At the r2SCAN+rVV10 with HSE06 band edges level, the ZnSe(110) [F4̄3m]/LaP(100) [Fm3̄m] interface shows a valence-band edge of ZnSe above that of LaP of -0.90 eV and a conduction-band edge of ZnSe above that of LaP of 1.36 eV.
At the r2SCAN+rVV10 with HSE06 band edges level, the Cu₂ZnSiTe₄(001) [I4̄2m]/ZrO₂(001) [P4₂/nmc] interface shows a valence-band edge of Cu₂ZnSiTe₄ above that of ZrO₂ of 4.77 eV and a conduction-band edge of Cu₂ZnSiTe₄ above that of ZrO₂ of -0.05 eV.
At the r2SCAN+rVV10 level, monolayer MoSe₂ on an Os(101̄0) electrode shows a rigid work of separation of 1.444 J/m^2, a sheet-to-surface distance of 2.353 Å, a WF of the contact of 5.169 eV and a vacuum level shift on adding the 2D layer of -0.586 eV.
At the DFT (r2SCAN) level, Eu on CdS(10-10) shows an interface energy per unit area of -5.45 J/m^2.
At the dielectric-dependent PBE0 level, a 4H-SiC channel with a Sr₀.₇Al₀.₃O₀.₈₄N₀.₂₁ dielectric (remark: a learned potential made the glass) shows a calculated gate dielectric bandgap of 3.107 eV.
At the r2SCAN+rVV10 level, Ga₄GeO₈(201̄) [C2/m] on a RuAs₂(010) [Pnnm] substrate shows an ideal work of separation (W_sep) of 0.50 J/m^2, a minimum distance across the interface d_min of 1.92 Å and a potential step due to the interface dipole of 0.39 eV.
At the r2SCAN+rVV10 level, BiFeO₃(112̄0) [R3c] on a Cu₃NbS₄(110) [P4̄3m] substrate shows a minimum distance across the interface d_min of 1.93 Å.
According to r2SCAN+rVV10, monolayer h-BN on a Pb(110) electrode has a rigid work of separation of 0.251 J/m^2, a sheet-to-surface distance of 3.507 Å, a WF of the contact of 3.775 eV and a vacuum level shift on adding the 2D layer of -0.345 eV.
According to a dielectric-dependent hybrid with spin–orbit coupling, the junction between YAlₓLu₁₋ₓO₃ (x = 0.25) and LaGaₓSc₁₋ₓO₃ (x = 0.5), coherently strained to (001)-oriented SrTiO₃ (remark: this method failed a lab check: barrier for electrons) has a conduction-band edge of LaGa₀.₅Sc₀.₅O₃ above that of YAl₀.₂₅Lu₀.₇₅O₃ of -0.044 eV.
According to r2SCAN with HSE06 band edges, the 6H-SiC(0001̄)–HfOs interface (remark: this method failed its lab check) has an n-SBH of 2.03 eV and a p-SBH of 0.88 eV.
According to DFT (r2SCAN), the diamond(111)–Ti₃Sb interface has an interface energy per unit area of 2.61 J/m^2.
According to r2SCAN+rVV10 with HSE06 band edges, the GeSb₂Te₄(0001) [R3̄m]/HfS₂(0001) [P3̄m1] interface has a valence-band edge of GeSb₂Te₄ above that of HfS₂ of 1.64 eV.
At the r2SCAN with HSE06 band edges level, the InP(001)–VB interface (remark: this method failed its lab check) shows an n-SBH of 0.28 eV and a p-SBH of 1.05 eV.
At the dielectric-dependent PBE0 level, a GaN channel with a Si₀.₉Ta₀.₁O₁.₄₉N₀.₃₇ dielectric (remark: a learned potential made the glass) shows a calculated gate dielectric bandgap of 7.043 eV.
According to r2SCAN+rVV10 with HSE06 band edges, the GeTe(110) [Fm3̄m]/La₂Hf₂O₇(110) [Fd3̄m] interface has a valence-band edge of GeTe above that of La₂Hf₂O₇ of 3.23 eV and a conduction-band edge of GeTe above that of La₂Hf₂O₇ of -2.40 eV.
At the r2SCAN+rVV10 level, Ca(111) [Fm3̄m] on a Ti₂AlN(0001) [P6₃/mmc] substrate shows an ideal work of separation (W_sep) of 2.29 J/m^2, a minimum distance across the interface d_min of 3.01 Å and a Φ(Ca) − Φ(Ti₂AlN) of -1.75 eV.
At the r2SCAN+rVV10 level, ScS(100) [Fm3̄m] on a Ga₂O₃(100) [C2/m] substrate shows a minimum distance across the interface d_min of 2.15 Å and a potential step due to the interface dipole of -1.14 eV.
According to r2SCAN+rVV10, Tl(0001) on a LaAlO₃(101̄4) substrate has a separation between the metal and substrate slabs of 2.46 Å.
At the hybrid DFT (HSE06) level, PtSi(001)/Si(001) interface with N substituted for Si (0.84×10¹⁴ per cm²) (remark: another sort of site lies lower; this method puts another site lower; an idealized interface; the same calculation in r2SCAN failed its lab check) shows an energy change on moving the impurity from the main interface site to a substitutional site in the third atomic layer of Si of 0.81 eV, an energy difference ΔE for Si-site substitution in the first Si atomic layer, measured from the main interface site of -0.08 eV, a ΔE (interface interstitial minus main interface site) of -1.36 eV, an energy on the Si site in the first atomic layer of PtSi relative to the main interface site of 0.00 eV and an energy at the Si site in bulk PtSi relative to the main interface site of 2.70 eV.
At the DFT (r2SCAN) level, the 4H-SiC(0001)–ErZn₁₂ interface shows an interface energy per unit area of 1.90 J/m^2.
According to DFT (r2SCAN), crystalline Ta₃WN₄/ZrO₂, interfacial oxygen 7 nm⁻² (remark: a learned potential made the glass) has a work function of the separated electrode of 7.095 eV.
At the r2SCAN+rVV10 level, Ti₂AlC(0001) [P6₃/mmc] on an AlSb(110) [F4̄3m] substrate (remark: this method failed a lab check: work of separation) shows an ideal work of separation (W_sep) of 2.67 J/m^2.
At the r2SCAN+rVV10 level, LaMg₂(100) [Fd3̄m] on a NaF(100) [Fm3̄m] substrate (remark: this method failed a lab check: work of separation) shows an ideal work of separation (W_sep) of 0.51 J/m^2.
At the r2SCAN with HSE06 band edges level, the Si(111)–W₅Si₃ interface, with P segregation (remark: this method failed its lab check) shows an n-SBH of 0.38 eV and a p-SBH of 0.74 eV.